r2SCAN+rVV10 with HSE06 band edges run on tetragonal Ba₂SnO₄(001)/orthorhombic BaCu₂Se₂(100) finished: valence band offset of Ba₂SnO₄ with respect to BaCu₂Se₂ = -1.87 eV, conduction band offset of Ba₂SnO₄ with respect to BaCu₂Se₂ = 0.866 eV
r2SCAN+rVV10 with HSE06 band edges run on orthorhombic MgSiN₂(010)/monoclinic ScNbO₄(010) finished: valence band offset of MgSiN₂ with respect to ScNbO₄ = 2.19 eV, conduction band offset of MgSiN₂ with respect to ScNbO₄ = 2.65 eV
r2SCAN+rVV10 with HSE06 band edges run on rhombohedral Ba₃Nb₂O₈(011̄5)/trigonal SrMg₂Bi₂(101̄1) finished: valence band offset of Ba₃Nb₂O₈ with respect to SrMg₂Bi₂ = -4.71 eV, conduction band offset of Ba₃Nb₂O₈ with respect to SrMg₂Bi₂ = 0.912 eV
r2SCAN+rVV10 with HSE06 band edges run on cubic NaF(100)/cubic GaN(110), coincidence cell 2 finished: valence band offset of NaF with respect to GaN = -3.47 eV, conduction band offset of NaF with respect to GaN = 2.36 eV